Within r²SCAN, Ca2Mg3In5 (Ibam) is found to have a mean Bader basin volume (Ca) of 17.4 Å³, a mean Bader basin volume (Mg) of 9.3 Å³ and a mean Bader basin volume (In) of 40.6 Å³.
Sr8RhPt2 (C2/m) was studied in r²SCAN, where its mean Bader basin volume (Sr) equals 31.5 Å³, its mean Bader basin volume (Rh) equals 64.0 Å³ and its mean Bader basin volume (Pt) equals 56.6 Å³.
Y2AuAs (Cmcm) was studied in r²SCAN, where its mean Bader basin volume (Y) equals 16.0 Å³, its mean Bader basin volume (Au) equals 32.6 Å³ and its mean Bader basin volume (As) equals 33.6 Å³.
Within r²SCAN, Ag3PdF8 (R-3m) is found to have a mean Bader basin volume (Ag) of 17.0 Å³, a mean Bader basin volume (Pd) of 10.8 Å³ and a mean Bader basin volume (F) of 12.8 Å³.
Ba3Cu2Au4 (C2/m) was studied in r²SCAN, where its mean Bader basin volume (Ba) equals 26.8 Å³, its mean Bader basin volume (Cu) equals 20.6 Å³ and its mean Bader basin volume (Au) equals 30.8 Å³.
NiRu2 (C2/c) was studied in r²SCAN, where its mean Bader basin volume (Ni) equals 10.3 Å³ and its mean Bader basin volume (Ru) equals 13.6 Å³.
MgAg6Ge (P4/mmm) was studied in r²SCAN, where its mean Bader basin volume (Mg) equals 6.2 Å³, its mean Bader basin volume (Ag) equals 19.2 Å³ and its mean Bader basin volume (Ge) equals 18.1 Å³.
Within r²SCAN, IrPd2Ga2 (Cmmm) is found to have a mean Bader basin volume (Ir) of 18.0 Å³, a mean Bader basin volume (Pd) of 17.6 Å³ and a mean Bader basin volume (Ga) of 10.3 Å³.
C8H10F3N3O4 (P1) was studied in r2SCAN+rVV10, where its mean Bader basin volume (C) equals 7.0 Å³, its mean Bader basin volume (H) equals 4.1 Å³, its mean Bader basin volume (O) equals 17.2 Å³, its mean Bader basin volume (N) equals 13.6 Å³ and its mean Bader basin volume (F) equals 14.6 Å³.
Within r2SCAN+rVV10, C8H8BrClO (P21/c) is found to have a mean Bader basin volume (C) of 9.8 Å³, a mean Bader basin volume (H) of 6.1 Å³, a mean Bader basin volume (O) of 13.2 Å³, a mean Bader basin volume (Br) of 35.6 Å³ and a mean Bader basin volume (Cl) of 32.3 Å³.
Within r²SCAN, Zr3BSe2 (Fddd) is found to have a mean Bader basin volume (Zr) of 14.5 Å³, a mean Bader basin volume (B) of 17.8 Å³ and a mean Bader basin volume (Se) of 25.7 Å³.
Within r²SCAN, Cr2AlB6 (P6/mmm) is found to have a mean Bader basin volume (Cr) of 8.5 Å³, a mean Bader basin volume (Al) of 3.7 Å³ and a mean Bader basin volume (B) of 8.4 Å³.
AgCd2InSe4 (I-42m) was studied in r2SCAN+rVV10, where its mean Bader basin volume (Ag) equals 24.1 Å³, its mean Bader basin volume (Cd) equals 22.1 Å³, its mean Bader basin volume (In) equals 21.2 Å³ and its mean Bader basin volume (Se) equals 33.6 Å³.
Ni3Al2 (P4/mmm) was studied in r²SCAN, where its mean Bader basin volume (Ni) equals 15.4 Å³ and its mean Bader basin volume (Al) equals 5.6 Å³.
Within r²SCAN, Mg2Ni4Si3 (Cmce) is found to have a mean Bader basin volume (Mg) of 5.5 Å³, a mean Bader basin volume (Ni) of 15.0 Å³ and a mean Bader basin volume (Si) of 14.7 Å³.
Within r²SCAN, Sr2CuTaS5 (Cmc21) is found to have a mean Bader basin volume (Sr) of 18.2 Å³, a mean Bader basin volume (Cu) of 12.8 Å³, a mean Bader basin volume (Ta) of 12.5 Å³ and a mean Bader basin volume (S) of 26.8 Å³.